{"compound": "Bi2Te3", "system": "two-dimensional structure, bilayer, 180° twist, Te on top of Te", "method": "DFT-HSE06", "conduction band minimum below the vacuum level [eV]": 4.23}
{"compound": "MgCl2", "system": "sheet, two layers, parallel, Cl over Cl", "method": "r2SCAN+D4", "conduction band minimum below the vacuum level [eV]": 1.82}
{"compound": "BiSbSeTe2", "system": "two-dimensional structure, bilayer, 0° twist, Te atop Sb", "method": "r2SCAN+rVV10", "remark": "doubtful", "conduction band minimum below the vacuum level [eV]": 4.40}
{"compound": "MoTe2", "system": "two-dimensional structure, 2L, θ = 0°, Te-over-hollow registry", "method": "DFT-r2SCAN", "remark": "doubtful", "conduction band minimum below the vacuum level [eV]": 3.81}
{"compound": "SnS2", "system": "sheet, two layers, turned 180°, S over Sn", "method": "HSEsol", "conduction band minimum below the vacuum level [eV]": 5.17}
{"compound": "In2SeS", "system": "sheet, two layers, parallel, S over a hollow", "method": "PBE+D3(BJ)", "remark": "doubtful", "conduction band minimum below the vacuum level [eV]": 4.51}
{"compound": "WSSe", "system": "two-dimensional structure, 2L, θ = 0°, S-over-hollow registry", "method": "HSE06@PBE", "remark": "doubtful", "conduction band minimum below the vacuum level [eV]": 2.97}
{"compound": "InTe", "system": "two-dimensional structure, bilayer, 180° twist, Te on top of Te", "method": "r2SCAN+D3(BJ)", "conduction band minimum below the vacuum level [eV]": 3.79}
{"compound": "InSe", "system": "two-dimensional structure, 2L, θ = 0°, Se-over-hollow registry", "method": "optB86b-vdW", "conduction band minimum below the vacuum level [eV]": 4.82}
{"compound": "Sb2Se3", "system": "two-dimensional structure, bilayer, 180° twist, Se on top of Se", "method": "PBE+D3(BJ)", "conduction band minimum below the vacuum level [eV]": 4.82}
{"compound": "GaTe", "system": "two-dimensional structure, 180°-twisted bilayer with Te in the hollow position", "method": "HSEsol", "conduction band minimum below the vacuum level [eV]": 3.81}
{"compound": "PtSe2", "system": "sheet", "method": "PBE+D3(BJ)", "conduction band minimum below the vacuum level [eV]": 4.32}
{"compound": "Ga2SeS", "system": "two-dimensional structure", "method": "PBE+D3(BJ)", "remark": "doubtful", "conduction band minimum below the vacuum level [eV]": 3.97}
{"compound": "InGaSe2", "system": "two-dimensional structure", "method": "PBE+D3", "remark": "doubtful", "conduction band minimum below the vacuum level [eV]": 4.24}
{"compound": "CuI", "system": "two-dimensional structure, parallel-stacked bilayer, I on top of I", "method": "PBE+D3(BJ)", "conduction band minimum below the vacuum level [eV]": 2.82}
{"compound": "ZrS2", "system": "two-dimensional structure, 2L, θ = 0°, S aligned over a deeper S atom", "method": "SCAN", "conduction band minimum below the vacuum level [eV]": 5.37}
{"compound": "CdI2", "system": "two-dimensional structure, parallel-stacked bilayer, I on top of I", "method": "PBE+D3(BJ)", "conduction band minimum below the vacuum level [eV]": 3.90}
{"compound": "Bi2Se3", "system": "two-dimensional structure, parallel-stacked bilayer, Se on top of Se", "method": "PBE+D3(BJ)", "conduction band minimum below the vacuum level [eV]": 4.99}
{"compound": "MoS2", "system": "sheet, two layers, turned 180°, S over a hollow", "method": "rev-vdW-DF2", "conduction band minimum below the vacuum level [eV]": 4.38}
{"compound": "SnSSe", "system": "two-dimensional structure, 2L, θ = 180°, Se atop S", "method": "PBE0@PBE", "remark": "doubtful", "conduction band minimum below the vacuum level [eV]": 5.19}
{"compound": "Sb2SeTe2", "system": "two-dimensional structure, 2L, θ = 180°, Te atop Sb", "method": "PBE+D3", "remark": "doubtful", "conduction band minimum below the vacuum level [eV]": 4.88}
{"compound": "GaSe", "system": "sheet", "method": "HSEsol", "conduction band minimum below the vacuum level [eV]": 3.52}
{"compound": "WS2", "system": "two-dimensional structure, 2L, θ = 0°, S-over-hollow registry", "method": "DFT (LDA)", "remark": "doubtful", "conduction band minimum below the vacuum level [eV]": 4.08}
{"compound": "Bi2Se2Te", "system": "two-dimensional structure, parallel-stacked bilayer, Se on top of Se", "method": "DFT (LDA)", "conduction band minimum below the vacuum level [eV]": 5.03}